amorphous InGaZnO4 of low density (4.75 g/cm³), In atom (bonded to 5 O; to 6 O without the defect; 2.53 Å from the defect) at an O vacancy (charge 0; the missing O was bonded to 3 In and 1 Ga; nearest metals In at 1.6 Å, In at 2.2 Å, In at 2.5 Å, Ga at 2.6 Å and Zn at 3.4 Å) by DFT (r2SCAN) (remark: not checked against measurements; a learned potential made the glass; with the core hole its sign may differ) -> initial-state In 1s binding-energy shift (relative to its element's mean in the defect-free film) -0.24 eV, initial-state In 1s binding-energy shift (relative to the same atom without the defect) 0.19 eV
bare Ta(110), ordered monolayer of the carboxylic acid C19H38O2 (R-COOH → RCOO* + ½ H2, R = octadecyl), 4.35 molecules per nm², 1 per cell by optB88-vdW on rev-vdW-DF2 geometries (remark: this kind of calculation missed its lab check; such changes were mostly too negative; noisy by about 0.05 eV; a carboxylate has bent over, and binds through its carbon too) -> change in work function on coating -1.52 eV
H-covered Si(001)-2×1, gain peak (mostly the Si-H stretch of SiH bonded to Ge and two Si) in the infrared difference spectrum (after less before, reacting groups only, field normal to the surface, 20 cm-1 line width) of the step H* + H* → H2(g) (with one atom from each of two neighbouring top atoms that aren't dimerised (SiH-H and GeH-H); each site atom also has an outer H), 2.4 nm² cell by r2SCAN+rVV10 (remark: not checked against measurements; this method's intensities are noisy on Si and Ge, and weak ones by twofold or more; the product may have lower forms) -> infrared intensity gained (per cell, as that of one line of the same height) 14 km/mol
gaseous PO(OMe)2, name: dimethoxooxophosphorus by r2SCAN-D4//ωB97X-D3(BJ) (remark: not checked against measurements) -> vertical ionization energy 8.71 eV, adiabatic ionization energy 7.42 eV, vertical electron affinity 0.95 eV, adiabatic electron affinity 2.02 eV, anion vertical detachment energy 2.94 eV